When gaseous ScH(OMe)2⁻ (doublet, anion of: hydridodimethoxoscandium) is calculated with ωB97X-D3(BJ), the Sc-H distance (center to ligand) is 1.914 Å, the Sc-O distance (center to ligand) is 1.912 Å, the H-Sc-O angle is 111 degrees and the O-Sc-O angle is 116 degrees.